Calculated properties

LAK run on tetragonal W2Ti2CuAl3 intermetallic (P4mm) finished: density of electronic states g(E) within roughly 0.2 eV on either side of the Fermi level = 0.805 states/eV per atom
MACE-MPA-0 (machine-learned potential) run on tetragonal ordered Sr0.8Ba0.2Te (I4/mmm) finished: wavenumber of the lowest-lying optical phonon at the Brillouin zone centre (negative if imaginary) = 30.17 cm^-1